Calculated properties

Task: estimate the transition-state theory on ωB97M-V//r²SCAN+rVV10 result for the reaction AlH3(NMe3) → AlH3* + NMe3 (AlH3(NMe3) = trihydrido(trimethylamine)aluminium) on methylated amorphous SiO₂ as a model for SiOCH, with 2.8 Si–CH₃ nm⁻² and 1.4 OH nm⁻² (1.45 nm² cell, gas at 10 Pa) (remark: r2SCAN+rVV10 missed its lab check on sticking probabilities; one patch of a glass that a learned potential made; the saddle may be that of another motion; the slab may have a lower form; with estimated vibrations).
Answer: log10 of the rate constant of the reaction from the adsorbed state in s⁻¹ (250 °C) 4.0

Q: What does transition-state theory on ωB97M-V//r²SCAN+rVV10 give for the reaction Ru(tmm)(CO)3 → Ru(tmm)(CO)2* + CO (Ru(tmm)(CO)3 = tricarbonyl(trimethylenemethane)ruthenium) at a full inhibitor layer of bis(dimethylamino)dimethylsilane (bound by SiMe2(NMe2)2 + H* → SiC4H12N* + C2H7N; 1.8 per nm²) on amorphous Al2O3 with 7.2 OH per nm² (1.11 nm² cell, gas at 10 Pa) (remark: not checked against measurements; from a constrained structure, not a true saddle; one patch of a glass that a learned potential made; the slab has a lower form; with estimated vibrations)?
A: The log10 of the rate constant of the reaction from the adsorbed state in s⁻¹ (250 °C) is -8.9.

Task: estimate the transition-state theory on HSE06-D3(BJ)//r²SCAN+rVV10 result for the reaction RuO4 → RuO4* (in which the surface's Si-N bond parts) at a full inhibitor layer of butanoic acid (bound by nPrCOOH + NH2* → C4H7O2* + NH3; 4.3 per nm²) on amorphous Si₃N₄ surface with 4.3 NH₂ nm⁻² and 4.3 NH nm⁻² (1.16 nm² cell, gas at 10 Pa) (remark: not checked against measurements; from a constrained structure, not a true saddle; its edge-sharing tetrahedra may be unusually reactive; its electronic state is in doubt; one patch of a glass that a learned potential made; the slab has a lower form; with estimated vibrations).
Answer: log10 of the rate constant of the reaction from the adsorbed state in s⁻¹ (250 °C) -35.2